Simulation summary

We ran r²SCAN on the Σ57 (227)[1-10] symmetric tilt grain boundary in fcc Rh (remark: may include another fault beside the boundary) and found that its shortest Rh–Rh interatomic distance is 2.53 Å.